Simulation summary

DFT (LDA) predicts that 2D SnGeS$_{2}$ (SnS prototype), top Ge+S, bottom Sn+S (coherent switching, fixed cell) (remark: not checked against measurements) has a barrier to polarisation reversal of 63.83 meV per 4-atom cell.

rev-vdW-DF2 predicts that the decomposition of surface-bound MoI$_{4}$ to surface-bound MoI$_{3}$ and I on Mo(110) with 10.7 coadsorbed O atoms per nm² (lateral cell area: 1.12 nm²) (remark: this method missed its lab check on clean surfaces' barriers; the layer rearranges into a higher form than its reference, and a lower one may exist; it may split as it lands; the layer has a lower arrangement that the search missed; the saddle has no imaginary mode on a rigid slab) has a barrier height from the adsorbed reactant to the transition state of 0.92 eV.

DFT-HSE06 gives a Re$_{\mathrm{In}}$ center in cubic In$_{2}$O$_{3}$ (In site surrounded by 6 O atoms averaging 2.19 Å away, m$_{tot}$(q = +4) = 0 μB, m$_{tot}$(q = +3) = 1 μB) (remark: the host also self-traps holes; such energies were too low in their lab check) a vertical photoionization energy for hole emission from charge state +4 of 1.50 eV.

rev-vdW-DF2//r2SCAN+rVV10 predicts that the reaction O-Mn(C5H5)* + NH3 → O-Mn(NH2)* + CpH (co-reactant's ligand exchange; following O-H* + MnCp2 → O-Mn(C5H5)* + CpH; the grafted Mn is bonded to one O and one OH of the surface) on α-cristobalite SiO$_{2}$(101) surface with a single-silanol density of 4.9 nm⁻² (lateral cell area of 1.63 nm²) (remark: not checked against measurements; the reference surface isn't in its lowest form) has an adsorption energy before reaction (negative if bound) of -0.87 eV, a ΔE$_{rxn}$ from the separated reactants to the separated products of 0.42 eV, an energy of the adsorbed products relative to the separated reactants, before desorption of -0.21 eV and an E$_{des}$ (product) of 0.63 eV.

ωB97X-D3(BJ) predicts that gaseous Ni(dmae)2⁻ (doublet, anion of: bis(2-dimethylaminoethoxo)nickel) has a ZPVE of 7.802 eV.

ωB97X-D3(BJ) predicts that the isolated-molecule (gas-phase) reaction Al(CH$_{3}$CH(CH$_{3}$)O)(CH$_{3}$)$_{2}$ + CH$_{3}$OH → Al(CH$_{3}$CH(CH$_{3}$)O)(CH$_{3}$O)(CH$_{3}$) + CH$_{4}$ has an Al–C bond distance (reacting bond, first reactant) of 1.95 Å, a Mayer bond order (MBO) of the reactive Al–C bond in the first reactant of 1.08, a Hirshfeld charge of Al in the first reactant of 0.61 e, a R_H–O (reacting bond in reactant 2) of 0.96 Å and a H–O Mayer bond order in the second reactant (reacting bond) of 0.98.

optB88-vdW//rev-vdW-DF2 predicts that the reaction Co(iPr-amd)2* → Co(iPr-amd)* + iPr-amd* on Si-terminated CoSi2(111) precovered with 4.0 I per nm² (1.49 nm² cell, iPr-amd: N,N'-diisopropylacetamidinate) (remark: the same calculation in rev-vdW-DF2 missed its lab check on clean surfaces' barriers; a lower path may have been missed; any barrier to entering the layer is left out) has a transition-state energy relative to the gas-phase reactant of -0.31 eV.

HISS gives the (Zn$_{\mathrm{Si}}$ + Si$_{\mathrm{i}}$) complex in c-Si (spin-polarized, total moment 1 μB at charge state +1 and 0 μB at charge state 0) (remark: it has rearranged away from the named sites; this method missed its lab check) a (+/0) thermodynamic transition level above the valence band edge of 0.97 eV and a (+/0) thermodynamic transition level below the conduction band edge of 0.45 eV.

RPBE on r2SCAN geometries predicts that Mg hopping between interstitial positions in hexagonal C$_{2}$SiTi$_{3}$ [P6$_{3}$/mmc] (remark: not checked against measurements; a lower, disordered structure isn't counted) has an E$_{m}$ in the (001) plane of 0.18 eV and a highest saddle-point energy along the Mg diffusion path relative to bulk Mg of 2.63 eV.

PBEsol ΔSCF on HSE06 geometries gives a Si atom (bonded to 4 O at 1.59 to 1.67 Å; 2.3 Å from the defect's centre; 0.9 Å into the amorphous SiO2 from the interface) at interstitial H (charge +1; 1.7 Å into the amorphous SiO2 from the interface) in a stack of (001)-oriented monoclinic HfO$_{2}$ on amorphous SiO$_{2}$ (remark: atoms' shifts narrowly missed their lab check; one small model of the interface; the frozen core made Si's shifts 12% too large in test molecules) a core-level shift (CLS) of Si 2p from its mean binding energy inside the pristine (defect-free) amorphous SiO$_{2}$ of 0.24 eV, an initial-state contribution to the Si 2p core-level shift relative to the mean line position inside defect-free amorphous SiO$_{2}$ of 0.59 eV and a core-hole screening part of the silicon 2p XPS peak shift from the mean position inside the defect-free amorphous SiO$_{2}$ layer of -0.35 eV.

HSE06 on r2SCAN geometries gives an O atom (bonded to 3 Ga; 3.03 Å from the defect) at interstitial H (charge -1; as H on metal; nearest metals Ga at 1.5 Å, Ga at 2.5 Å, Ga at 2.8 Å, Ga at 3.0 Å and Ga at 3.2 Å) in Ga$_{2}$O$_{3}$ in the amorphous state (remark: such values missed their lab check; a learned potential made the glass; usually not the lowest form at this charge; includes a lasting rearrangement of the glass) a NQCC C_Q for ¹⁷O of 6.68 MHz.

ωB97X-D3(BJ) gives the ligand redistribution TaHBr$_{4}$(g) + AlH$_{3}$(g) → TaH$_{2}$Br$_{3}$(g) + AlH$_{2}$Br(g) a Ta–Br bond distance (reacting bond, first reactant) of 2.41 Å, a Mayer bond order (MBO) of the reactive Ta–Br bond in the first reactant of 1.21, a Hirshfeld charge of Ta in the first reactant of 0.47 e, a R_Al–H (reacting bond in reactant 2) of 1.59 Å, an Al–H Mayer bond order in the second reactant (reacting bond) of 0.95 and a Hirshfeld charge on Al in the second reactant of 0.49 e.

r2SCAN+rVV10 predicts that CpHf(NMe2)3 adsorbed on clean Al(111) (0.91 intact molecules per nm²) has a deformation energy of the substrate of 0.53 eV, an adsorbate preparation energy of 0.86 eV, an interaction energy of the deformed adsorbate and surface of -2.26 eV and a nonlocal dispersion contribution to the adsorption energy of -0.70 eV.

LAK on r2SCAN geometries predicts that an In atom (bonded to 6 O at 2.11 to 2.29 Å) in amorphous In-Ga-Zn oxide (In:Ga:Zn = 3:2:1) (defect-free, quenched sample 3) (remark: such values missed their lab check, which had only other elements; a learned potential made the glass; the sign means little, as η is near 1) has a ¹¹⁵In quadrupolar coupling constant C_Q of -136 MHz.

ωB97X-D3(BJ) predicts that a gas-phase ligand-exchange intermediate (reactants Sc(CH$_{3}$)$_{2}$Cl + Al(CH$_{3}$)$_{3}$, products Sc(CH$_{3}$)$_{3}$ + Al(CH$_{3}$)$_{2}$Cl) (singlet spin state, old bonds retained alongside the new) has an entropy relative to the separated reactants at 298 K and 1 bar of -186.5 J/(mol K) and a net charge of the first reactant fragment from Hirshfeld population analysis of -0.02 e.

r2SCAN with HSE06 band edges gives K on Mg's site in MgAl2O4 spinel [Fd-3m] (with the pure elements as reservoirs) (remark: not converged with the cell's size; not checked against measurements) a formation energy for E$_{F}$ in the middle of the band gap of 5.88 eV and a most stable charge state with the Fermi level at midgap of -1 e.

rev-vdW-DF2 predicts that Nb in place of one Pd atom in the top plane of the Pd(111) surface (remark: this method missed its lab check on pure metals) has a formation energy of substitutional Nb on the Pd site (referenced to the elemental solids) of -2.08 eV and a segregation energy relative to the equivalent site 4.5 Å below the surface (negative if this site is favored) of 0.81 eV.

DFT-HSE06 gives a Ru$_{\mathrm{Zn}}$ center in tetragonal MgSe$_{2}$Zn [P$\bar{4}$m2] (ordered alloy) a full width at half maximum of the emission band at room temperature for hole capture at charge -1 of 0.27 eV.

DFT-HSE06 predicts that C interstitial near the interface of SiO$_{2}$ on the (0001) and (000-1) faces of 4H-SiC, model 3 (5.4 Å into the 4H-SiC from interface 2 (4H-SiC C face (000$\bar{1}$) against SiO$_{2}$), q=+2 bonding 1 C + 2 Si, q=-2 bonding 4 Si) (remark: one site in one model; this method missed its lab check) has an isotropic part of the C$\bar{1}$3 hyperfine tensor on the atom with the most spin, charge state -1 of 41.6 MHz.

DFT-r2SCAN predicts that In-site-doped In$_{2}$O$_{3}$ (Ia-3) with [Mo]/([Mo] + [In]) = 3.12% (9.5×10²⁰ cm⁻³) (ordered array of neutral impurities, 6 nearest-neighbor O, pure host's r2SCAN lattice, local symmetry -3, spin-orbit coupling neglected) (remark: not checked against measurements; another form is close in energy, and other methods may prefer it; dopant states pin the Fermi level, so the carrier count is an estimate) has a minority-channel Mo d-level centroid in the conduction band, E − E$_{VBM}$ of 4.92 eV, a minority-spin Mo d resonant band minimum in the conduction band relative to the VBM of 4.65 eV, a top of the minority-spin Mo d-derived conduction-band states, measured from the valence band maximum of 5.22 eV, a degree of filling of the minority-spin molybdenum d impurity level lying in the conduction band of 0.0 % and a share on Mo of the minority-spin Mo d level in the conduction band of 55 %.

ωB97X-D3(BJ) gives the reactant complex of the gas-phase protolysis Hf(N(CH3)2)3Cp + N2H4 → Hf(N(CH3)2)3(NH2NH) + CpH (singlet spin state) a distance between the H and C atoms that become bonded in the reaction of 2.94 Å and a H-C Mayer bond order (bond formed by the reaction) of 0.00.

r2SCAN-D4/SMD//B3LYP-D4 with 12 explicit outer waters predicts that the complexation equilibrium [HfCl$_{2}$(H$_{2}$O)$_{5}$]²⁺ + Cl⁻ ⇌ [HfCl$_{3}$(H$_{2}$O)$_{4}$]⁺ + H$_{2}$O in water (remark: the same calculation in ωB97M-V/SMD missed its lab check; the method's mean absolute error on like measurements is 2.9 log units) has a log K for binding at 25 °C of -3.8.

B2GP-PLYP-D3(BJ)//ωB97X-D3(BJ) gives the gas-phase dissociation CoCp(thf) → Co(thf) + Cp (thf: tetrahydrofuran) (remark: not checked against measurements) a BDE(0 K) of 3.73 eV.

PBEsol ΔSCF on r2SCAN+rVV10 geometries gives an N atom (bonded to 2 C and Zr, and to Ir of the surface; one of 2 alike) of intact adsorbed Zr(NEtMe)4 on bare Ir(111) (coverage 0.63 per nm²) (remark: not checked against measurements) a core-level N 1s binding-energy shift (relative to N bonded to 2 C and Zr in gaseous Zr(NEtMe)4, after adding the adsorbate-free surface's work function) of 0.84 eV.

HSE06 + one-dimensional multiphonon theory gives a N$_{\mathrm{O}}$ center in tetragonal O$_{4}$SiZr [I4$_{1}$/amd] (spin-polarized, total moment 2 μB at charge state +3 and 1 μB at charge state +2, not the lowest-energy structure but a metastable one at charge state +2) (remark: one charge is never the lowest (negative U); the same atoms are lower as another defect; the repulsion is overstated; such values missed their lab check badly, and real capture can be far faster) a direct nonradiative multiphonon hole capture cross section at room temperature, initial charge state +2 of 5.8e-21 cm², a direct nonradiative multiphonon hole capture cross section at T = 150 K, initial charge state +2 of 7.4e-23 cm², a direct nonradiative multiphonon hole capture cross section at T = 450 K, initial charge state +2 of 4.2e-20 cm², a direct multiphonon rate coefficient for hole capture at room temperature into the defect with initial charge q = +2 of 3.5e-14 cm³/s and an E$_{a}$ of the hole-capture cross-section σ$_{p}$(T) around 300 K (initial charge state q = +2) of 0.14 eV.

RPBE//rev-vdW-DF2 gives dissociation of adsorbed SiH$_{2}$I$_{2}$ into SiH$_{2}$I* and I* on Si-terminated WSi$_{2}$(112) (tetragonal phase) bearing 9.6 CO per nm² (lateral cell area: 1.24 nm²) (remark: the layer has a lower arrangement that the search missed; the barrier may be too high, as the path starts above the reactants' lowest state; the surface itself rearranges; counts from the reactant's rearranged layer; the top may be too high, as its layer is in a higher form than the reactant's; the search may have missed a lower arrangement of the layer; may include a further rebuilding of the surface; the layer is metastable; only an estimate, as no saddle converged; it binds differently on the clean surface) a coverage-induced shift of the transition-state energy from its clean-surface value, both relative to the gas phase of 1.45 eV.

r2SCAN on HSE06 geometries gives Al on Hf's site next to In on Hf's site in monoclinic HfO2 [P21/c] (charge -1, spin 1/2, about C1 symmetry, nucleus: In with 6 O at 2.09 to 2.37 Å, part of the defect, 2.66 Å from the atom with the most spin) (remark: this charge is never the stable one) a ¹¹⁵In nuclear quadrupole coupling constant of 274 MHz and a spin density integrated over the atom's Voronoi cell of 0.005 electrons.

ωB97M-V/SMD//B3LYP-D4 gives Zn–O bond scission in Zn(OH)(H$_{2}$O)$_{2}$–OGa(OH)$_{2}$(H$_{2}$O) by the HF$_{2}$⁻ ion in water (cluster model of In-, Ga-, Zn- or Sn-based oxides like IGZO or ITO) (3 added explicit waters, c(etchant) = 1 mol/L, via initial addition of the new group to the metal) (remark: this method missed its lab check; includes the metal's uptake of water; the metal may hold too few waters; forms with a further bridge, which can be much lower, were left out) a G(reactant complex) − G(separated reactants) at 25 °C of -22.5 kJ mol⁻¹, a Gibbs free energy of the first transition state (Zn-F bond formation) relative to the separated reactants at 25 °C of -3.1 kJ mol⁻¹, a ΔG for forming the first intermediate, with the bond unbroken and a new non-water ligand on the metal, from the separate reactants at 25 °C of -33.8 kJ mol⁻¹, a Gibbs energy of the Zn–F bond-forming transition state (TS2) at 25 °C measured from the reactants at infinite separation of -18.0 kJ mol⁻¹ and a ΔG of the second intermediate vs. separated reactants (bond intact, new ligand other than H2O on the metal, 25 °C) of -37.8 kJ mol⁻¹.

DFT-r2SCAN predicts that substitutionally Mo-doped MgZnO$_{2}$ (Pmc21), Mo_Mg on 3.12% of the Mg sites, 6.6×10²⁰ cm⁻³ (ordered alloy, periodic array of neutral dopants, at the undoped r2SCAN lattice, site symmetry 1, no spin-orbit coupling) (remark: the same calculation in HSE06 missed its lab check; another form is close in energy, and other methods may prefer it) has a calculated Δ(E$_{C}$ − E$_{V}$) on doping for the host-like band edges of -0.087 eV.

r2SCAN on r2SCAN+rVV10 geometries gives a surface Si atom (bonded to 4 Ni and Si, and to N of the adsorbate; level with the adsorbate-free surface's top heavy atom) beside intact adsorbed MeNH2 on pristine NiSi(010) in the Pnma setting with b as the smallest lattice parameter (0.89 nm⁻² coverage) (remark: the thin slab distorts; the surface is metastable, as it has a lower form) a Si Bader charge (ground state) of 0.75 e and a net Bader charge of the core-ionized silicon atom, core-hole charge included of 0.00 e.

transition-state theory with Eckart tunneling on PW6B95-D3(BJ)//ωB97X-D3(BJ) gives ReCl$_{5}$ + SiH$_{4}$ → Re(SiH$_{3}$)Cl$_{4}$ + HCl (silylation, gas phase) (remark: not checked against measurements; strong spin-orbit coupling is left out) a log10 k at 100 °C (high-pressure limit, k in cm³ molecule⁻¹ s⁻¹) of -25.8, a log10 k at 200 °C (high-pressure limit, k in cm³ molecule⁻¹ s⁻¹) of -23.0, a log10 k at 300 °C (high-pressure limit, k in cm³ molecule⁻¹ s⁻¹) of -21.1 and a log10 k at 400 °C (high-pressure limit, k in cm³ molecule⁻¹ s⁻¹) of -19.8.

r2SCAN+rVV10 predicts that the reaction Si-C + CH3OH → Si-OCH3 + H-C of one molecule with one Si-C bond in hydrogenated amorphous silicon carbide (SiC:H) with 42% H (modelled as Si40C44H60) (at one 1.86 Å bond picked as typical, with the attacked Si bonded to 1 H and 3 C, and the leaving C to 4 Si at angles of 95°, 104° and 109° to the bond, with the molecule beside it, before it reacts) (remark: the glass is a bond-switching model) has an interatomic distance from the attacked Si center to the leaving-group C of 1.86 Å, a distance from the molecule-derived O to the attacked Si site of 5.42 Å, a distance between the O of the molecule and the transferred H of 0.97 Å and a distance of the transferred hydrogen atom from the leaving carbon atom of 6.28 Å.